Simulation summary

1. rhombohedral ordered In0.5GaAl0.5O3 [#146]: MACE-MPA-0 (machine-learned potential) (remark: without LO-TO splitting) ω_max(Γ) 644 1/cm
2. rhombohedral GaAlNP [#160], 10 GPa: PBE (remark: without LO-TO splitting) ω_max(Γ) 704 1/cm